According to DFT-r2SCAN, O₉Pb₂SrTi₃ (Amm2) has a formation energy from the elements of -2.88 eV per atom.